Ti (P6_3/mmc), glide on (10-10) with slip vector 1/3[-12-10], 3% tensile strain normal to the plane, including the work done against the constant normal stress by r²SCAN -> modulus of the Burgers vector for this slip 2.936 angstrom
HfN (Fm-3m), slip by 1/2[110] on (001) by r²SCAN -> modulus of the Burgers vector for this slip 3.200 angstrom
NiAl (Pm-3m), glide on (110) with slip vector 1/2[1-11] by r²SCAN -> modulus of the Burgers vector for this slip 2.480 angstrom
SiC (F-43m), glide on (111) with slip vector 1/6[11-2], slip between the narrowly spaced planes (glide set), 2×10²⁰ conduction electrons per cubic centimetre by r²SCAN -> modulus of the Burgers vector for this slip 1.778 angstrom
ZnS (F-43m), glide on (111) with slip vector 1/2[1-10], shuffle-type slip, interplanar direction compressed by 3%, energy counted with the work against the fixed normal stress by r²SCAN -> modulus of the Burgers vector for this slip 3.812 angstrom
Be (P6_3/mmc), glide on (10-11) with slip vector 1/3[-12-10] by r²SCAN -> modulus of the Burgers vector for this slip 2.262 angstrom
NbP (I4_1md), shear displacement by [1-10] across the (112) plane, cut between adjacent atomic planes with a spacing of 1.82 Å by r²SCAN -> modulus of the Burgers vector for this slip 4.724 angstrom
InN (P6_3mc), glide on (0001) with slip vector 1/3[1-100], glide set, hole-doped to 2×10²⁰ h⁺/cm³ by r²SCAN -> modulus of the Burgers vector for this slip 2.048 angstrom
GaAs (F-43m), glide on (111) with slip vector 1/2[1-10], shuffle set, free-electron concentration of 2×10²⁰ cm⁻³ by r²SCAN -> modulus of the Burgers vector for this slip 4.008 angstrom
Pt (Fm-3m), glide on (111) with slip vector 1/6[11-2], 3% tensile strain normal to the plane, including the work done against the constant normal stress by r²SCAN -> modulus of the Burgers vector for this slip 1.609 angstrom
BeSe (F-43m), glide on (111) with slip vector 1/6[11-2], glide set, on the plane adjacent to a pre-existing intrinsic stacking fault, as in twinning by r²SCAN -> modulus of the Burgers vector for this slip 2.108 angstrom
Pd (Fm-3m), slip by 1/2[1-10] on (110) by r²SCAN -> modulus of the Burgers vector for this slip 2.765 angstrom
WSi2 (I4/mmm), shear displacement by [100] across the (011) plane, cut between adjacent atomic planes with a spacing of 0.98 Å by r²SCAN -> modulus of the Burgers vector for this slip 3.211 angstrom
GaSb (F-43m), slip by 1/2[1-10] on (111), in the shuffle set, with 2×10²⁰ free holes per cm³ by r²SCAN -> modulus of the Burgers vector for this slip 4.336 angstrom
CdTe (F-43m), glide on (111) with slip vector 1/6[11-2], slip between the narrowly spaced planes (glide set), 2×10²⁰ conduction electrons per cubic centimetre by r²SCAN -> modulus of the Burgers vector for this slip 2.677 angstrom
BeO (P6_3mc), glide on (10-10) with slip vector 1/3[-12-10], interplanar spacing at the slip plane 1.51 Å, 3% compressive strain normal to the slip plane, work against the constant normal stress included by r²SCAN -> modulus of the Burgers vector for this slip 2.691 angstrom
CuZn (Pm-3m), glide on (112) with slip vector 1/2[11-1] by r²SCAN -> modulus of the Burgers vector for this slip 2.528 angstrom
Ga2O3 (C2/m), shear displacement by [001] across the (100) plane, 1.82 Å separation of the atomic planes across the slip cut, lattice constants a > c > b by r²SCAN -> modulus of the Burgers vector for this slip 5.809 angstrom
AlN (P6_3mc), glide on (10-10) with slip vector 1/3[-12-10], slip between atomic layers 1.82 Å apart, 3% tension along the plane normal, energies as enthalpies at fixed normal stress by r²SCAN -> modulus of the Burgers vector for this slip 3.107 angstrom
C (Fd-3m), glide on (111) with slip vector 1/6[11-2], slip between the narrowly spaced planes (glide set), 10×10²⁰ conduction electrons per cubic centimetre by r²SCAN -> modulus of the Burgers vector for this slip 1.453 angstrom
CdSe (P6_3mc), glide on (0001) with slip vector 1/3[2-1-10], slip between the widely spaced atomic planes (shuffle) by r²SCAN -> modulus of the Burgers vector for this slip 4.340 angstrom
Cu3Au (Pm-3m), glide on (111) with slip vector 1/2[1-10], interplanar spacing at the slip plane 2.09 Å, 3% compressive strain normal to the slip plane, work against the constant normal stress included by r²SCAN -> modulus of the Burgers vector for this slip 2.640 angstrom
InP (F-43m), glide on (111) with slip vector 1/6[11-2], slip between the narrowly spaced planes (glide set), 3% out-of-plane compression, p–V-type work against that constant normal stress counted by r²SCAN -> modulus of the Burgers vector for this slip 2.412 angstrom
Ru (P6_3/mmc), glide on (10-10) with slip vector 1/3[-12-10] by r²SCAN -> modulus of the Burgers vector for this slip 2.704 angstrom
CuBe (Pm-3m), shear displacement by [001] across the (100) plane by r²SCAN -> modulus of the Burgers vector for this slip 2.673 angstrom
Hf (P6_3/mmc), glide on (0001) with slip vector 1/3[2-1-10] by r²SCAN -> modulus of the Burgers vector for this slip 3.198 angstrom
GaP (F-43m), glide on (001) with slip vector 1/2[110], cut between adjacent atomic planes with a spacing of 1.36 Å by r²SCAN -> modulus of the Burgers vector for this slip 3.855 angstrom
CaF2 (Fm-3m), shear displacement by [100] across the (001) plane, cut between adjacent atomic planes with a spacing of 1.36 Å by r²SCAN -> modulus of the Burgers vector for this slip 5.438 angstrom
NiSi2 (Fm-3m), slip by 1/2[1-10] on (111), between atomic planes 1.56 Å apart, under 3% tensile strain along the plane's normal, counting the work against that constant stress by r²SCAN -> modulus of the Burgers vector for this slip 3.809 angstrom
HfB2 (P6/mmm), glide on (01-11) with slip vector 1/3[2-1-10], cut between adjacent atomic planes with a spacing of 1.43 Å by r²SCAN -> modulus of the Burgers vector for this slip 3.136 angstrom
NbAs (I4_1md), shear displacement by [1-10] across the (001) plane, cut between adjacent atomic planes with a spacing of 1.97 Å by r²SCAN -> modulus of the Burgers vector for this slip 4.891 angstrom
Ni3Ga (Pm-3m), glide on (111) with slip vector 1/2[1-10], cut between adjacent atomic planes with a spacing of 2.04 Å by r²SCAN -> modulus of the Burgers vector for this slip 2.500 angstrom